1. Ba<sub>2</sub>SrGe<sub>6</sub>(100) surface (space group Immm, No. 71), 9.3-Å-thick slab: r²SCAN D(E) averaged from about 0.2 eV below to about 0.2 eV above E<sub>F</sub> 0.328 states/eV per atom
2. HfAu<sub>5</sub>(010) surface (space group Cmmm, No. 65), 18.1-Å-thick slab: r2SCAN+SOC D(E) averaged from about 0.2 eV below to about 0.2 eV above E<sub>F</sub> 0.450 states/eV per atom
3. Y<sub>2</sub>FeIrGa<sub>4</sub> (space group Amm2, No. 38): PBEsol (remark: not the ground state) D(E) averaged from about 0.2 eV below to about 0.2 eV above E<sub>F</sub> 0.784 states/eV per atom, spin polarization P close to the Fermi level -29.31 %, polycrystalline shear modulus in the Voigt-Reuss-Hill approximation 43.18 GPa, VRH-averaged elastic modulus E 114.2 GPa, largest single-site spin moment (m<sub>max</sub>) 1.860 μB, Poisson's ratio (Voigt–Reuss–Hill average) 0.323
4. Pt<sub>3</sub>Se<sub>4</sub>Te<sub>2</sub> (space group Cm, No. 8): vdW-DF3-opt2 D(E) averaged from about 0.2 eV below to about 0.2 eV above E<sub>F</sub> 0.332 states/eV per atom
5. TiCo3Al2 (space group Cmmm), (010) surface, 12.2 Å film: r²SCAN D(E) averaged from about 0.2 eV below to about 0.2 eV above E<sub>F</sub> 0.476 states/eV per atom, spin polarization P close to the Fermi level 16.85 %, largest single-site spin moment (m<sub>max</sub>) 0.852 μB
6. ZrAgAl(110) surface (space group Cmcm, No. 63), 9.1-Å-thick slab: r2SCAN-L D(E) averaged from about 0.2 eV below to about 0.2 eV above E<sub>F</sub> 0.757 states/eV per atom
7. Ta<sub>2</sub>Te<sub>3</sub> (space group P2<sub>1</sub>/m, No. 11): LDA D(E) averaged from about 0.2 eV below to about 0.2 eV above E<sub>F</sub> 0.385 states/eV per atom
8. Ca3PdIn3Sn2 (space group P-62m), (10-10) surface, 6.5 Å film: HSE03 D(E) averaged from about 0.2 eV below to about 0.2 eV above E<sub>F</sub> 0.719 states/eV per atom
9. tricobalt boride(100) surface (space group Pnma, No. 62), 10.2-Å-thick slab: HSE06 D(E) averaged from about 0.2 eV below to about 0.2 eV above E<sub>F</sub> 0.189 states/eV per atom, spin polarization P close to the Fermi level 14.75 %, largest single-site spin moment (m<sub>max</sub>) 2.125 μB
10. V8Ni (space group I4/mmm): LDA D(E) averaged from about 0.2 eV below to about 0.2 eV above E<sub>F</sub> 1.012 states/eV per atom
11. LaNiGa<sub>3</sub> (space group I-4m2, No. 119): r²SCAN D(E) averaged from about 0.2 eV below to about 0.2 eV above E<sub>F</sub> 0.483 states/eV per atom
12. La3Cu2 (space group I4/mmm), (101) surface, 10.7 Å film: r²SCAN D(E) averaged from about 0.2 eV below to about 0.2 eV above E<sub>F</sub> 0.965 states/eV per atom
13. Ba<sub>2</sub>CuZn (space group P6<sub>3</sub>/mmc, No. 194): HISS D(E) averaged from about 0.2 eV below to about 0.2 eV above E<sub>F</sub> 0.725 states/eV per atom
14. Ta<sub>2</sub>VC<sub>2</sub>(11-20) surface (space group R-3m, No. 166), 4.6-Å-thick slab: PBEsol D(E) averaged from about 0.2 eV below to about 0.2 eV above E<sub>F</sub> 0.798 states/eV per atom
15. MgSc5Ir4 (space group P4/mmm), (110) surface, 6.6 Å film: TM D(E) averaged from about 0.2 eV below to about 0.2 eV above E<sub>F</sub> 0.731 states/eV per atom
16. Ta<sub>2</sub>NbP<sub>3</sub>(10-10) surface (space group R32, No. 155), 8.2-Å-thick slab: r²SCAN (remark: doubtful: the average over energy may be far from the value at the Fermi level itself, and can even change the other way) D(E) averaged from about 0.2 eV below to about 0.2 eV above E<sub>F</sub> 0.410 states/eV per atom
17. ScV2B6 (space group P6/mmm), (10-10) surface, 4.5 Å film: PBEsol D(E) averaged from about 0.2 eV below to about 0.2 eV above E<sub>F</sub> 0.569 states/eV per atom
18. Sc<sub>4</sub>IrCu<sub>2</sub>Al(10-10) surface (space group R-3m, No. 166), 6.6-Å-thick slab: r2SCAN+SOC D(E) averaged from about 0.2 eV below to about 0.2 eV above E<sub>F</sub> 0.668 states/eV per atom
19. YRh2Sn (space group P63/mmc): r²SCAN D(E) averaged from about 0.2 eV below to about 0.2 eV above E<sub>F</sub> 0.668 states/eV per atom
20. Ir<sub>2</sub>ZnGa(110) surface (space group P4/mmm, No. 123), 6.4-Å-thick slab: r²SCAN D(E) averaged from about 0.2 eV below to about 0.2 eV above E<sub>F</sub> 0.561 states/eV per atom
21. PdNiF2 (space group R-3m), (11-20) surface, 8.6 Å film: r²SCAN D(E) averaged from about 0.2 eV below to about 0.2 eV above E<sub>F</sub> 0.607 states/eV per atom, spin polarization P close to the Fermi level -86.15 %, largest single-site spin moment (m<sub>max</sub>) 1.636 μB
22. LaPtGe<sub>3</sub> (space group P2/m, No. 10): HISS (remark: doubtful) D(E) averaged from about 0.2 eV below to about 0.2 eV above E<sub>F</sub> 0.244 states/eV per atom
23. ScInAl, slab model of the (11-20) surface, slab thickness of about 14 Å: r²SCAN D(E) averaged from about 0.2 eV below to about 0.2 eV above E<sub>F</sub> 0.452 states/eV per atom
24. Ti<sub>5</sub>Mo(110) surface (space group P-1, No. 2), 10.5-Å-thick slab: mTASK D(E) averaged from about 0.2 eV below to about 0.2 eV above E<sub>F</sub> 1.169 states/eV per atom